Calculated properties

crystal, system, method, remark, quadrupole coupling C_Q of ¹⁷O [MHz]
low-density non-crystalline InGaZnO4 (mass density 5.53 g/cm³), "O atom (bonded to 3 In and 1 Ga; 3.41 Å from the defect) at an O vacancy holding two H (charge +2; as one H on metal and a hydroxyl; the missing O was bonded to 1 In, 1 Ga and 1 Zn; nearest metals Zn at 1.9 Å, In at 2.1 Å, Ga at 2.7 Å, Zn at 3.4 Å and Zn at 3.4 Å)", HSE06 on r2SCAN geometries, such values missed their lab check; a learned potential made the glass, 2.00